Q: What does LAK on r2SCAN geometries give for an O atom (bonded to 3 In and 1 Zn; 3.75 Å from the defect) at an O vacancy holding one H (charge +1; as H on metal; the missing O was bonded to 1 In, 1 Ga and 2 Zn; nearest metals Zn at 1.7 Å, Zn at 1.9 Å, Ga at 2.2 Å, In at 2.5 Å and Zn at 3.1 Å) in a-InGaZnO4 (low density, 4.75 g/cc) (remark: such values missed their lab check; a learned potential made the glass; the sign means little, as η is near 1)?
A: The nuclear quadrupole coupling constant C_Q of ¹⁷O is -2.64 MHz.